DFT results

molybdenum(IV) telluride, two-dimensional structure
functional: PBEsol
mean distance to the nearest neighbour: 2.709 Å
height between the outermost atoms: 3.612 Å
lattice constant a: 3.497 Å
mean distance from the Te site to its 3 nearest neighbours: 2.709 Å

GeSSe, two-dimensional structure, cell parameters taken from PtSSe
functional: PBEsol
mean distance to the nearest neighbour: 2.507 Å
height between the outermost atoms: 2.826 Å
mean distance from the Ge site to its 6 nearest neighbours: 2.520 Å

HfZrN<sub>2</sub> (P-6m2), (11-20) plane strained biaxially by +3%, remaining dimensions unchanged
functional: PBE
mean distance to the nearest neighbour: 2.305 Å
shortest distance from Zr to its first shell of neighbours: 2.332 Å
longest distance from Zr to its first shell of neighbours: 2.382 Å

FeMoPBi (P3m1), sheared by +1.12% between the [0001] and [1-100] axes
functional: PBEsol
mean distance to the nearest neighbour: 2.409 Å
shortest distance from Mo to its first shell of neighbours: 2.428 Å
longest distance from Mo to its first shell of neighbours: 2.922 Å

Mo<sub>2</sub>SSe<sub>3</sub>, two-dimensional structure, in-plane ε<sub>xx</sub> = ε<sub>yy</sub> = -1.6%
functional: r²SCAN
mean distance to the nearest neighbour: 2.457 Å
height between the outermost atoms: 3.400 Å
shortest distance from Se to its first shell of neighbours: 2.515 Å
longest distance from Se to its first shell of neighbours: 2.529 Å

WMoSeTe<sub>3</sub> (P3m1), (0001) plane strained biaxially by -2.25%, remaining dimensions unchanged
functional: rev-vdW-DF2
mean distance to the nearest neighbour: 2.660 Å
shortest distance from Te to its first shell of neighbours: 2.714 Å
longest distance from Te to its first shell of neighbours: 2.717 Å

In<sub>2</sub>GaScN<sub>4</sub> (P3m1), cell parameters taken from In<sub>2</sub>GaAlN<sub>4</sub>
functional: PBEsol
mean distance to the nearest neighbour: 2.005 Å
mean distance from the Sc site to its 4 nearest neighbours: 2.033 Å

hafnium(IV) carbide (R3m), (11-20) plane strained biaxially by +2.4%, remaining dimensions unchanged
functional: PBEsol
mean distance to the nearest neighbour: 2.179 Å
shortest distance from C to its first shell of neighbours: 2.150 Å
longest distance from C to its first shell of neighbours: 2.222 Å